Calculated properties

## boron nitride (F-43m, cubic), hydrogen interstitial, charge -1, C3v symmetry
PBEsol at r²SCAN's lattice results
H–B bond length at the defect: 1.248 Å